Calculated properties

* gallium(III) nitride, Al_Ga-Ca_Ga, charge 0, spin 1/2, about C1 symmetry, nucleus: Ga with 4 N at 1.93 to 1.95 Å, 3.38 Å from the atom with the most spin: r2SCAN on HSE06 geometries (remark: the isotropic part lacks core polarization; in a test radical the isotropic part was over 25% off the all-electron value) ⁶⁹Ga isotropic hyperfine coupling -16.5 MHz, dipolar hyperfine coupling T(⁶⁹Ga) (A∥ = A_iso + 2T) 0.57 MHz
* monoclinic gallia, Ca_Ga-Hᵢ, charge +1, spin 1/2, on the Ga site with 6 O at a mean 2.00 Å, about C1 symmetry, nucleus: Ga with 6 O at 1.94 to 2.07 Å, 4.39 Å from the atom with the most spin: r2SCAN on HSE06 geometries (remark: the isotropic part lacks core polarization; in a test radical the isotropic part was over 25% off the all-electron value) ⁶⁹Ga isotropic hyperfine coupling -15.3 MHz, dipolar hyperfine coupling T(⁶⁹Ga) (A∥ = A_iso + 2T) 0.87 MHz
* gallium(III) arsenide, Ga_As-Zn_Ga, charge 0, spin 1/2, about Cs symmetry, nucleus: Ga with 1 Ga at 2.40 Å and 3 As at 2.44 to 2.49 Å, 2.4 Å from the atom with the most spin: r2SCAN on HSE06 geometries (remark: probably depends on the cell's size; rough, as it's sensitive to the k-mesh; the isotropic part lacks core polarization; in a test radical the isotropic part was over 25% off the all-electron value) ⁶⁹Ga isotropic hyperfine coupling -52.3 MHz, dipolar hyperfine coupling T(⁶⁹Ga) (A∥ = A_iso + 2T) -1.35 MHz
* gallium(III) phosphide, Sn_P defect, charge +1, spin 1, about C3v symmetry, nucleus: Ga with 3 P at 2.32 to 2.34 Å and 1 Sn at 2.64 Å, 2.64 Å from the atom with the most spin, mean of 3 alike: DD-PBE0 on HSE06 geometries (remark: the ground state is unsure; the isotropic part lacks core polarization) ⁶⁹Ga isotropic hyperfine coupling 2.80 MHz, dipolar hyperfine coupling T(⁶⁹Ga) (A∥ = A_iso + 2T) 21.0 MHz
* aluminum nitride, Ga_Al-V_N, charge +2, spin 1/2, about Cs symmetry, nucleus: Ga with 3 N at 1.89 to 1.90 Å, part of the defect and with the most spin: r2SCAN on HSE06 geometries (remark: the isotropic part lacks core polarization; in a test radical the isotropic part was over 25% off the all-electron value) ⁶⁹Ga isotropic hyperfine coupling 168 MHz, dipolar hyperfine coupling T(⁶⁹Ga) (A∥ = A_iso + 2T) 41.3 MHz